Calculated properties

According to MACE-MPA-0+D3(BJ) (machine-learned potential), Mg2Zn3Se2Te3 (R3m, no. 160) has a ΔEf of -0.68 eV per atom.

At the rMS-RPBEl level, NbO-type tungsten mononitride (remark: doubtful: it includes the strain energy of another functional's geometry) shows a ΔEf of -0.19 eV per atom. As measured, WN (phase not stated) has a formation enthalpy of -24 kJ/mol, or -0.124 eV/atom.

At the DFT-r2SCAN level, Nb3HfV2GeSi2 (Amm2, no. 38) shows a ΔEf of -0.54 eV per atom.

At the DFT-HSE06 level, Li3Ca2Sc3 (Amm2, no. 38) shows a ΔEf of 0.31 eV per atom.

At the GAM level, Sr3Cu2O5 (Immm) (remark: doubtful: it includes the strain energy of another functional's geometry) shows a ΔEf of -1.57 eV per atom.

At the DFT-PBEsol level, Cs2AgAuBr6 (I4/mmm, no. 139) shows a ΔEf of -1.06 eV per atom.

According to DFT-PBEsol, VCo3Se4 (P-43m, no. 215) has a ΔEf of -0.37 eV per atom.

At the optB86b-vdW level, TiVMoCo (P4mm, no. 99) (remark: doubtful: it includes the strain energy of another functional's geometry) shows a ΔEf of -0.18 eV per atom.

According to DFT-PBEsol, Zr2CoGa (P21/m, no. 11) has a ΔEf of -0.49 eV per atom.

According to DFT-HSE06, BaSrAu4 (Immm, no. 71) (remark: doubtful: it includes the strain energy of another functional's geometry) has a ΔEf of -0.70 eV per atom.

At the MACE-MPA-0 (machine-learned potential) level, Ag2In5Sn (Cm, no. 8) shows a ΔEf of 0.03 eV per atom.

At the SevenNet-0 (machine-learned potential) level, Fe3Pt4Ni2 (C2/m) shows a ΔEf of -0.15 eV per atom.

At the N12 level, CoNi4Ag3 (Cmmm, no. 65) shows a ΔEf of 0.27 eV per atom.

According to BLYP, TiCuAgF8 (P3m1) has a ΔEf of -2.27 eV per atom.

At the rev-vdW-DF2 level, CuCl4 (C2/m) shows a ΔEf of -0.42 eV per atom.

According to DFT-HSE06, SrLaSi3 (Cmcm) (remark: doubtful: it includes the strain energy of another functional's geometry) has a ΔEf of -0.59 eV per atom.

According to MS0, a sheet of Cu2MoCl6 (R3, no. 146) (1 ML) (remark: doubtful: it includes the strain energy of another functional's geometry) has a ΔEf of -0.70 eV per atom.

At the DFT-r2SCAN level, Pt5S4 (P21/c) shows a ΔEf of -0.43 eV per atom.

At the DFT-HSE06 level, Sc2NiCu6 (C2/m) (remark: doubtful: it includes the strain energy of another functional's geometry) shows a ΔEf of -0.16 eV per atom.

According to DFT-HSE06, CaMgGe (Pnma) has a ΔEf of -0.61 eV per atom.

According to PBEsol+SOC, Hg2ZnS3 (Cmc21, no. 36) (remark: doubtful: it includes the strain energy of another functional's geometry) has a ΔEf of -0.41 eV per atom.

According to PET-MAD-S 1.6 (machine-learned potential), Mo2Ga2C (P63/mmc) has a ΔEf of -0.16 eV per atom.

According to optPBE-vdW, IrSb (P63/mmc) (remark: doubtful: it includes the strain energy of another functional's geometry) has a ΔEf of -0.13 eV per atom.

At the SevenNet-l3i5 (machine-learned potential) level, Mg5Pd4Sn (P4/mmm, no. 123) shows a ΔEf of -0.61 eV per atom.